Task: estimate the r2SCAN+U+rVV10 result for CaO₃ (space group Aea2, No. 41).
Answer: mean atomic volume 11.9 Å3/atom

Task: estimate the r2SCAN result for TiV₆Ge (space group Pm3̄, No. 200).
Answer: mean atomic volume 13.7 Å3/atom